Compound	System	Method	Remark	Result
the aqueous cleavage of the Si-N bond of Si(OSiH3)3-NHSiH3 (a cluster model of silicon oxynitride) by F⁻ with NH4⁺	3 further explicit waters, etchant at 1 mol/L, its parts already together, associative path	ωB97M-V/C-PCM//B3LYP-D4	this method missed its lab check	ΔG(separated reactants → reactant complex) at 25 °C 36.4 kJ/mol; free energy of the Si–F bond-forming transition state TS1 relative to the isolated reactants at 25 °C 47.0 kJ/mol; Gibbs free energy of the first intermediate (adduct) relative to the separated reactants at 25 °C 22.1 kJ/mol; Gibbs free energy of the second transition state (H transfer) relative to the separated reactants at 25 °C 58.3 kJ/mol; free energy of intermediate 2 (an adduct) with respect to the isolated reactants at 25 °C 22.7 kJ/mol; ΔG‡ for Si-N bond cleavage via TS3 measured from the separated reactants at 25 °C 46.8 kJ/mol
Si–N bond-breaking reaction between H2PO4⁻ and a cluster mimicking silicon nitride (Si(OH)2F-NHSiH3) under aqueous conditions	with 3 extra explicit water molecules and 1 M etchant, via an associative route	LC-ωPBE-D3(BJ)/SMD//B3LYP-D4	this method missed its lab check	ΔG(separated reactants → reactant complex) at 25 °C -1.9 kJ/mol; free energy of the Si–O bond-forming transition state TS1 relative to the isolated reactants at 25 °C 15.4 kJ/mol; Gibbs free energy of the first intermediate (adduct) relative to the separated reactants at 25 °C 2.9 kJ/mol; Gibbs free energy of the second transition state (H transfer) relative to the separated reactants at 25 °C 28.9 kJ/mol; free energy of intermediate 2 (an adduct) with respect to the isolated reactants at 25 °C -2.6 kJ/mol; ΔG‡ for Si-N bond cleavage via TS3 measured from the separated reactants at 25 °C 10.2 kJ/mol
aqueous cleavage of the Si-H bond of Si-H at a corner of a ten-atom cage cut from silicon and capped with H, as on a (111) face (a cluster model of silicon) by acid hydrolysis with H3O⁺	direct mechanism with no adduct intermediate, 3 additional explicit waters, etchant concentration 1 mol/L	r²SCAN-D4/SMD//B3LYP-D4	this method missed its lab check; probably too high, as the hydronium must stay beside the bond	ΔG(separated reactants → reactant complex) at 25 °C 33.4 kJ/mol; free energy change at 25 °C from the separate reactants to the transition state for Si-O bond making, Si-H bond breaking and 2 H transfers 165.0 kJ/mol; free energy of the product complex with respect to the isolated reactants at 25 °C -1.5 kJ/mol
aqueous cleavage of the Ge-O bond of GeH2(GeH3)-OH (a cluster model of germanium) by OH⁻	with 3 extra explicit water molecules and 1 M etchant, via an associative route	ωB97M-V/SMD//B3LYP-D4	this method missed its lab check	ΔG(separated reactants → reactant complex) at 25 °C 16.9 kJ/mol; activation free energy ΔG‡ from the isolated reactants to TS1 at 25 °C (H transfer with formation of the Ge-O bond) 39.7 kJ/mol; free energy ΔG of the reaction intermediate referenced to infinitely separated reactants (adduct, 25 °C) 31.8 kJ/mol; Gibbs energy of the Ge–O cleavage/H-transfer transition state TS2 at 25 °C relative to the reactants at infinite separation 41.0 kJ/mol; free energy of the product complex with respect to the isolated reactants at 25 °C 16.9 kJ/mol
HF/H3PO4-driven Si-O bond-breaking step of Si(OH)2-O within the strained SiO2 model ring Si(OH)2O(SiH2O)2, in water	explicit solvation by 3 extra waters, 1 molar etchant in preassociated form, associative channel	LC-ωPBE-D3(BJ)/SMD//B3LYP-D4	this method missed its lab check	ΔG(separated reactants → reactant complex) at 25 °C 29.0 kJ/mol; free energy of the Si–F bond-forming transition state TS1 relative to the isolated reactants at 25 °C 52.1 kJ/mol; free energy ΔG of the reaction intermediate referenced to infinitely separated reactants (adduct, 25 °C) 32.4 kJ/mol; Gibbs energy of the Si–O cleavage/H-transfer transition state TS2 at 25 °C relative to the reactants at infinite separation 41.1 kJ/mol; free energy of the product complex with respect to the isolated reactants at 25 °C -5.0 kJ/mol
aqueous Si-B bond cleavage of SiF3-BH3⁻ (boron-doped silicon cluster model) by HF2⁻	with 3 extra explicit water molecules and 1 M etchant, via an associative route	r²SCAN-D4/SMD//B3LYP-D4	this method missed its lab check; continuum solvation is poor at so high a charge	ΔG(separated reactants → reactant complex) at 25 °C 33.0 kJ/mol; activation free energy ΔG‡ from the isolated reactants to TS1 at 25 °C (H transfer with formation of the Si-F bond) 66.6 kJ/mol; Gibbs free energy of the first intermediate (adduct) relative to the separated reactants at 25 °C 60.3 kJ/mol; Gibbs free energy of the second transition state (H transfer) relative to the separated reactants at 25 °C 88.3 kJ/mol; free energy of intermediate 2 (an adduct) with respect to the isolated reactants at 25 °C 2.2 kJ/mol; ΔG‡ for Si-B bond cleavage via TS3 measured from the separated reactants at 25 °C 32.0 kJ/mol
NH3-aided breaking of the Si-Si bond by H2O under aqueous conditions in silicon modeled as the cluster SiH2F-SiH3	with 3 extra explicit water molecules and 1 M etchant, via an associative route	DLPNO-CCSD(T)/CBS//B3LYP-D4 plus ωB97M-V/SMD solvation	this method missed its lab check	ΔG(separated reactants → reactant complex) at 25 °C 31.7 kJ/mol; ΔG(separated reactants → TS1) for Si-O formation with 2 H transfers at 25 °C 54.7 kJ/mol; Gibbs free energy of the first intermediate (adduct) relative to the separated reactants at 25 °C 29.1 kJ/mol; Gibbs free energy ΔG at 25 °C of the second transition state, in which the Si–Si bond breaks, referenced to infinitely separated reactants 53.8 kJ/mol; Gibbs free energy change at 25 °C from the separated reactants to the second intermediate, with the bond broken and a new group bonded to the central atom 38.7 kJ/mol; free energy of the product complex with respect to the isolated reactants at 25 °C -90.8 kJ/mol
aqueous-phase scission of the zirconium–oxygen bond in Zr(OH)3-OZr(OH)3 (a molecular model for ZrO2) by HF	no explicit water beyond the model, etchant concentration 1 mol·L⁻¹, initial binding of the new group at the metal	ωB97M-V/C-PCM//B3LYP-D4	this method missed its lab check; includes the metal's uptake of water; the metal may hold too few waters; forms with a further bridge, which can be much lower, were left out	ΔG(separated reactants → reactant complex) at 25 °C -13.8 kJ/mol; activation free energy ΔG‡ from the isolated reactants to TS1 at 25 °C (H transfer with formation of the Zr-F bond) -13.5 kJ/mol; G(first intermediate) − G(separated reactants) at 25 °C (intermediate with the bond intact and a new non-water group on the metal) -83.8 kJ/mol; Gibbs free energy of the second transition state (H transfer) relative to the separated reactants at 25 °C -20.0 kJ/mol; ΔG(separated reactants → Int2) at 25 °C, with the bond still intact and a new ligand other than water on the metal -54.0 kJ/mol; ΔG‡ for Zr-O bond cleavage via TS3 measured from the separated reactants at 25 °C -10.0 kJ/mol
the aqueous cleavage of the Si-Si bond of SiH2(NH2)-SiH3 (a cluster model of silicon-rich nitride) by HF	3 further explicit waters, etchant at 1 mol/L, associative path	DLPNO-CCSD(T)/CBS//B3LYP-D4 plus ωB97M-V/SMD solvation	this method missed its lab check	ΔG(separated reactants → reactant complex) at 25 °C 13.4 kJ/mol; free energy of the Si–F bond-forming transition state TS1 relative to the isolated reactants at 25 °C 23.1 kJ/mol; Gibbs free energy of the first intermediate (adduct) relative to the separated reactants at 25 °C -38.8 kJ/mol; free energy of intermediate 2 (an adduct) with respect to the isolated reactants at 25 °C 14.8 kJ/mol; ΔG of the third saddle point relative to separated reactants, breaking of the Si-Si bond, 25 °C 54.5 kJ/mol; relative free energy ΔG of the bond-cleaved intermediate Int3 bearing a new group on the centre at 25 °C (separated reactants taken as zero) 36.7 kJ/mol
Si-O bond breaking by acid hydrolysis (H3O⁺, aqueous) in the Si(OH)F2-OSiH3 cluster model of SiO2	with 6 extra explicit water molecules and 1 M etchant, via an associative route	LC-ωPBE-D3(BJ)/SMD//B3LYP-D4	this method missed its lab check; probably too high, as the hydronium must stay beside the bond	ΔG(separated reactants → reactant complex) at 25 °C 26.1 kJ/mol; free energy of the Si–O bond-forming transition state TS1 relative to the isolated reactants at 25 °C 51.3 kJ/mol; Gibbs free energy of the first intermediate (adduct) relative to the separated reactants at 25 °C 33.1 kJ/mol; Gibbs free energy of the second transition state (H transfer) relative to the separated reactants at 25 °C 42.1 kJ/mol; free energy of intermediate 2 (an adduct) with respect to the isolated reactants at 25 °C 33.7 kJ/mol; free energy of the H-transfer transition state TS3 relative to the isolated reactants at 25 °C 59.0 kJ/mol
Ge–Ge bond-breaking reaction of NH4⁺/HF2⁻ with GeH(GeH3)(OH)-GeH3, a cluster model for germanium, in water	direct reaction with 1 M pre-associated etchant without forming an adduct, 3 extra explicit solvent waters	ωB97M-V/C-PCM//B3LYP-D4	this method missed its lab check	ΔG(separated reactants → reactant complex) at 25 °C 32.2 kJ/mol; relative free energy of the transition state with respect to the separated reactants, Ge-F forms, Ge-Ge breaks and H transfers, 25 °C 138.8 kJ/mol; free energy of the product complex with respect to the isolated reactants at 25 °C 8.6 kJ/mol
Ge-Ge bond scission of the Ge model cluster Ge(OH)3-GeH3 by F⁻ in the presence of NH4⁺ in water	explicit solvation by 3 extra waters, 1 molar etchant in preassociated form, associative channel	r²SCAN-D4/SMD//B3LYP-D4	this method missed its lab check	ΔG(separated reactants → reactant complex) at 25 °C 17.1 kJ/mol; free energy of the Ge–F bond-forming transition state TS1 relative to the isolated reactants at 25 °C 26.9 kJ/mol; Gibbs free energy of the first intermediate (adduct) relative to the separated reactants at 25 °C 23.4 kJ/mol; Gibbs free energy ΔG at 25 °C of the second transition state, in which the Ge–Ge bond breaks, referenced to infinitely separated reactants 121.1 kJ/mol; Gibbs free energy change at 25 °C from the separated reactants to the second intermediate, with the bond broken and a new group bonded to the central atom 116.5 kJ/mol; free energy of the H-transfer transition state TS3 relative to the isolated reactants at 25 °C 114.5 kJ/mol
aqueous-phase Si–N bond cleavage of Si(SiH3)3–NHSiH3 (Si-rich nitride cluster) by OH⁻ ion	with 3 extra explicit water molecules and 1 M etchant, via an associative route	PBE0-D3(BJ)/SMD//B3LYP-D4	this method missed its lab check	ΔG(separated reactants → reactant complex) at 25 °C 27.0 kJ/mol; free energy of the Si–O bond-forming transition state TS1 relative to the isolated reactants at 25 °C 45.0 kJ/mol; free energy ΔG of the reaction intermediate referenced to infinitely separated reactants (adduct, 25 °C) 23.6 kJ/mol; Gibbs energy of the Si–N cleavage/H-transfer transition state TS2 at 25 °C relative to the reactants at infinite separation 65.3 kJ/mol; free energy of the product complex with respect to the isolated reactants at 25 °C -23.8 kJ/mol
the aqueous cleavage of the Si-O bond of Si(CH3)(OH)2-OSiH3 (a cluster model of a low-k organosilicate) by HF	4 further explicit waters, etchant at 1 mol/L, associative path	ωB97M-V/SMD//B3LYP-D4	this method missed its lab check	ΔG(separated reactants → reactant complex) at 25 °C 19.4 kJ/mol; free energy of the Si–F bond-forming transition state TS1 relative to the isolated reactants at 25 °C 66.7 kJ/mol; Gibbs free energy of the first intermediate (adduct) relative to the separated reactants at 25 °C 56.4 kJ/mol; free energy of intermediate 2 (an adduct) with respect to the isolated reactants at 25 °C 47.8 kJ/mol; free energy of the product complex with respect to the isolated reactants at 25 °C 11.0 kJ/mol